First-principles data

At the DFT-r2SCAN level, Cu4Ge2SSe4Te (Cm) ((1+1) SL) shows an average distance d_avg from S to the 4 nearest atoms of 2.334 angstrom and an average distance d_avg from Te to the 4 nearest atoms of 2.584 angstrom.
At the DFT-HSE06 level, Au2Li2SSe (Amm2) ((1+1) SL) shows an average distance d_avg from S to the 4 nearest atoms of 2.384 angstrom.